At the r2SCAN level, a Zn atom (bonded to 4 O; 3.24 Å from the defect) at interstitial H (charge +1; as a hydroxyl; nearest metals In at 2.6 Å, Ga at 2.6 Å, In at 2.8 Å, In at 3.1 Å and In at 3.1 Å) in amorphous indium gallium zinc oxide with an atomic ratio of In:Ga:Zn = 3:2:1 (remark: such values missed their lab check; a learned potential made the glass; includes a lasting rearrangement of the glass) shows a nuclear quadrupole coupling constant C_Q of ⁶⁷Zn of 18.0 MHz and an EFG asymmetry parameter η of 0.56.
At the rev-vdW-DF2 level, CHC adsorbed on the Co/Si termination of CoSi$_2$(110) (remark: this method missed its lab check) shows a formation energy (reference species: CH$_4$(g), H$_2$(g)) of 3.12 eV.
According to LAK ΔSCF on r2SCAN geometries, an O atom (of a hydroxyl; neighbours In at 2.14 Å (which has 6 O), In at 2.31 Å (6 O), In at 2.46 Å (6 O); H at 0.977 Å; 0.98 Å from the defect) at interstitial H (charge +1; as a hydroxyl; nearest metals In at 2.6 Å, In at 2.7 Å, In at 2.8 Å, Ga at 2.8 Å and In at 2.9 Å) in amorphous In-Ga-Zn oxide (In:Ga:Zn = 3:1:2) (remark: a learned potential made the glass; without the cell's charged background, about 0.2 eV higher per unit of positive charge) has an O 1s core-level binding energy shift relative to the O average in the defect-free film of 1.54 eV.
According to LAK on r2SCAN geometries, an O atom (bonded to 1 In and 2 Ga at 1.86 to 2.21 Å) in amorphous indium gallium zinc oxide with an atomic ratio of In:Ga:Zn = 2:3:1 (defect-free quenched configuration #2) (remark: such values missed their lab check; a learned potential made the glass) has a NQCC C_Q for ¹⁷O of 4.41 MHz.